First-principles data

Q: What does r2SCAN give for Sc3TiAs4 (Cmmm)?
A: The density of states at the Fermi level is 0.32 per eV per atom.

Task: estimate the r2SCAN result for Cu$_{3}$Ge$_{4}$La$_{2}$Sn (No. 115).
Answer: n(La 5d) per atom summed over filled states 2.2, centre of gravity of the occupied La 5d states with respect to the Fermi energy -3.17 eV, n(La 4f) per atom summed over filled states 0.2, centre of gravity of the occupied La 4f states with respect to the Fermi energy -1.81 eV, n(Cu 3d) per atom summed over filled states 9.7 and centre of gravity of the occupied Cu 3d states with respect to the Fermi energy -3.65 eV

Task: estimate the r2SCAN result for PdRhTe (No. 11).
Answer: n(Pd 4d) per atom summed over filled states 9.4, centre of gravity of the occupied Pd 4d states with respect to the Fermi energy -2.86 eV, n(Rh 4d) per atom summed over filled states 8.4, centre of gravity of the occupied Rh 4d states with respect to the Fermi energy -2.92 eV, n(Te 5s) per atom summed over filled states 1.7 and centre of gravity of the occupied Te 5s states with respect to the Fermi energy -13.00 eV

Task: estimate the r2SCAN result for ScSi$_{4}$TiZr$_{4}$ (No. 83).
Answer: N_3d(E$_{F}$) of Sc in states/(eV·Sc atom) 0.85, N_4d(E$_{F}$) of Zr in states/(eV·Zr atom) 0.73, N_3d(E$_{F}$) of Ti in states/(eV·Ti atom) 0.97 and N_3p(E$_{F}$) of Si in states/(eV·Si atom) 0.080

Q: What does r²SCAN+rVV10 give for C$_{19}$H$_{12}$BrN$_{3}$O$_{2}$ (No. 2)?
A: The average partial charge on carbon by Bader partitioning is 0.12 e, the average partial charge on hydrogen by Bader partitioning is 0.09 e, the average partial charge on oxygen by Bader partitioning is -0.50 e, the average partial charge on nitrogen by Bader partitioning is -0.74 e and the average partial charge on bromine by Bader partitioning is -0.10 e.

Task: estimate the r²SCAN+rVV10 shifted to the HSE06 gap result for AgCeSTe (No. 166).
Answer: n(E ⊥ c) at 589 nm 2.72 and n$_{c}$(589 nm) 2.74

Q: What does r2SCAN give for PdRhZn$_{6}$ (No. 69)?
A: The cell volume per atom is 13.9 Å^3/atom.

Task: estimate the r²SCAN+U result for CrMgO$_{7}$P$_{2}$ (No. 5).
Answer: cell volume per atom 11.0 Å^3/atom

Q: What does r2SCAN give for Ga$_{2}$ScZn$_{2}$Zr (No. 164) (remark: metallic, and in good metals electrons carry most of the heat)?
A: The ratio of bulk to shear moduli (K/G) is 1.31, the P-wave velocity V$_{P}$ is 5.68 km/s, the transverse sound velocity is 3.49 km/s, the average speed of sound is 3.85 km/s, the Debye temperature is 445 K and the minimum lattice thermal conductivity is 1.1 W/(m·K).

Task: estimate the r²SCAN+rVV10 result for C$_{6}$H$_{6}$N$_{2}$O$_{3}$ (No. 2).
Answer: ratio of bulk to shear moduli (K/G) 2.31, P-wave velocity V$_{P}$ 4.15 km/s, transverse sound velocity 2.18 km/s, average speed of sound 2.43 km/s, Debye temperature 344 K and minimum lattice thermal conductivity 1.1 W/(m·K)

Task: estimate the r²SCAN+rVV10 result for C$_{34}$H$_{28}$Cl$_{4}$Cu$_{2}$N$_{2}$O$_{8}$ (No. 2).
Answer: formation energy relative to the convex hull 253 meV per atom, cohesive energy of the solid 5.03 eV atom⁻¹ and volumetric mass density 1.71 g/cm3

Q: What does r²SCAN shifted to the HSE06 gap give for Na4IrO5 (I4)?
A: The calculated onset–gap separation (E$_{onset}$ − E$_{gap}$) is 0.13 eV, the photon energy hν at the 10 per micron onset of direct absorption is 2.45 eV, the α at 589 nm (direct transitions only) is 0.18 per μm and the photovoltaic efficiency limit of a 0.5 μm film from direct optical transitions is 16.3 %.

Task: estimate the r2SCAN result for LaYPtAg (F-43m).
Answer: 400–700 nm absorption cross section per volume of a sphere in water in the small-particle limit 25 μm²/μm³ and 700–1350 nm absorption cross section per volume of a sphere in water in the small-particle limit 9.2 μm²/μm³

Task: estimate the HSE06 result for CuIrPt$_{2}$ (No. 65).
Answer: calculated bandgap 0.00 eV

Task: estimate the r2SCAN result for LiSn$_{3}$Tb$_{5}$ (No. 193).
Answer: V$_{zz}$ at the Li nucleus -0.05 ×10²¹ V/m², quadrupole asymmetry parameter for lithium 0.00, magnitude of C$_{Q}$(Li) 0.049 MHz, max. NQR freq. (Li) 0.025 MHz, V$_{zz}$ at the Sn nucleus -3.76 ×10²¹ V/m² and quadrupole asymmetry parameter for tin 0.11

Task: estimate the r2SCAN result for As$_{2}$GePd$_{6}$ (No. 189).
Answer: nearest-neighbour Pd–As distance 2.49 Å and nearest-neighbour Pd–Ge distance 2.52 Å

Q: What does r2SCAN give for PdPt$_{2}$Sb (No. 123)?
A: The reflectance (λ = 450 nm) is 59 %, the reflectance (λ = 550 nm) is 63 %, the reflectance (λ = 633 nm) is 58 % and the reflectance (λ = 650 nm) is 56 %.

Q: What does r²SCAN+rVV10 give for CuIn$_{5}$Se$_{8}$ (No. 5)?
A: The nearest-neighbour Cu–Se distance is 2.42 Å and the nearest-neighbour In–Se distance is 2.57 Å.

Q: What does r2SCAN give for Co$_{3}$Sc$_{2}$Si$_{5}$ (No. 15)?
A: The average partial charge on scandium by Bader partitioning is 1.59 e, the average partial charge on cobalt by Bader partitioning is -0.96 e and the average partial charge on silicon by Bader partitioning is -0.06 e.

Task: estimate the r2SCAN result for SrIn7Sn4 (P-1).
Answer: n(In 5s) per atom summed over filled states 1.3, centre of gravity of the occupied In 5s states with respect to the Fermi energy -4.99 eV, n(In 5p) per atom summed over filled states 1.8, centre of gravity of the occupied In 5p states with respect to the Fermi energy -3.41 eV, n(Sn 5s) per atom summed over filled states 1.5 and centre of gravity of the occupied Sn 5s states with respect to the Fermi energy -6.91 eV

Q: What does r2SCAN give for FeGe$_{2}$In$_{3}$Sc$_{3}$ (No. 189)?
A: The n(In 5p) per atom summed over filled states is 2.3, the centre of gravity of the occupied In 5p states with respect to the Fermi energy is -3.67 eV, the n(Ge 4s) per atom summed over filled states is 1.3, the centre of gravity of the occupied Ge 4s states with respect to the Fermi energy is -9.06 eV, the n(Ge 4p) per atom summed over filled states is 3.2 and the centre of gravity of the occupied Ge 4p states with respect to the Fermi energy is -3.12 eV.

Q: What does r2SCAN give for GaNi$_{3}$Y$_{2}$ (No. 194)?
A: The Re(ε) at 633 nm is -1.8 and the ε$_{2}$ at 633 nm is 27.

Task: estimate the r2SCAN result for Ge$_{6}$Nb$_{5}$V$_{5}$ (No. 38).
Answer: V–V nearest-neighbor distance 2.48 Å, nearest-neighbour V–Ge distance 2.52 Å and nearest-neighbour Nb–Ge distance 2.60 Å

Task: estimate the r²SCAN + SOC result for CoPTe (Pca21).
Answer: bandgap (r2SCAN, SOC included) 0.47 eV

Task: estimate the r2SCAN result for AsNi$_{2}$Sc$_{5}$ (No. 140).
Answer: ħω_p 1.67 eV, Fermi velocity v$_{F}$ (rms) 2.07 ×10⁵ m/s, ρ$_{0}$ × λ 40.8 ×10⁻¹⁶ Ω m², lowest free-carrier plasma energy 1.53 eV, Drude plasma energy (maximum over directions) 1.92 eV and figure of merit ρλ along the optimal transport axis 31.8 ×10⁻¹⁶ Ω m²

Q: What does r2SCAN give for Ca$_{2}$SnZn$_{3}$ (No. 69)?
A: The n(Zn 3d) per atom summed over filled states is 10, the centre of gravity of the occupied Zn 3d states with respect to the Fermi energy is -7.33 eV, the n(Sn 5s) per atom summed over filled states is 1.7, the centre of gravity of the occupied Sn 5s states with respect to the Fermi energy is -7.43 eV, the n(Sn 5p) per atom summed over filled states is 4.2 and the centre of gravity of the occupied Sn 5p states with respect to the Fermi energy is -2.14 eV.

Task: estimate the r²SCAN+U result for CrO$_{8}$P$_{2}$SrZn (No. 2).
Answer: elastic modulus c$_{11}$ 157 GPa, elastic modulus c$_{12}$ 76.0 GPa, elastic modulus c$_{13}$ 58.8 GPa, elastic modulus c$_{22}$ 129 GPa, elastic modulus c$_{23}$ 67.4 GPa and elastic modulus c$_{33}$ 148 GPa

Q: What does r²SCAN+U+rVV10 give for α-CoI2 (P-3m1)?
A: The band gap pressure coefficient is -49.5 meV/GPa, the calculated hydrostatic deformation potential of the gap (dE_g/dlnV) is 0.95 eV, the calculated volume deformation potential of the minimum direct band gap is 0.99 eV, the logarithmic volume derivative of the magnetic moment is 0.06 and the bulk modulus is 19.2 GPa.
In experiments on it, the pressure slope of the gap is -82 meV/GPa (single crystal, 298 K, charge-transfer gap, linear fit under pressure, near-IR absorption edge).

Q: What does r2SCAN give for strontium zinc oxide (No. 166)?
A: The formation energy is -2.18 eV atom⁻¹.

Task: estimate the r²SCAN+rVV10 result for K$_{2}$S$_{4}$SmY (No. 10) (remark: 4f levels left out).
Answer: formation energy relative to the convex hull 2 meV per atom and volumetric mass density 3.55 g/cm3

Task: estimate the r2SCAN result for NaO$_{5}$SiTa (No. 15).
Answer: CBM effective mass 1.40 m₀

Q: What does r²SCAN+rVV10 give for Ag$_{2}$Bi$_{2}$La (No. 63)?
A: The ħω_p is 4.30 eV, the Fermi velocity v$_{F}$ (rms) is 8.55 ×10⁵ m/s, the ρ$_{0}$ × λ is 24.6 ×10⁻¹⁶ Ω m², the lowest free-carrier plasma energy is 1.89 eV, the Drude plasma energy (maximum over directions) is 5.35 eV and the figure of merit ρλ along the optimal transport axis is 16.5 ×10⁻¹⁶ Ω m².